Calculated properties

1. CsMoFeP$_{2}$ [I-4m2, tetragonal], (100) surface plane, 7.9 Å slab: PET-OMat-S (machine-learned potential) surface energy γ 0.92 J m⁻²
2. Ga$_{2}$PAs [P3m1, trigonal], (11-20) surface plane, 3.9 Å slab: PET-OMAD-S (machine-learned potential) surface energy γ 0.60 J m⁻²
3. orthorhombic tridymite (SiO2) [C2221], (110) surface, 13.1 Å film: DFT (PBE) (remark: doubtful: it includes the strain energy of another functional's geometry) surface energy γ 1.73 J m⁻² [measured: SiO2 (phase not stated): mean surface energy = 0.287 J/m²]
4. TiTaCN [R3m, rhombohedral], (11-20) surface plane, 6.1 Å slab: r2SCAN meta-GGA surface energy γ 3.21 J m⁻²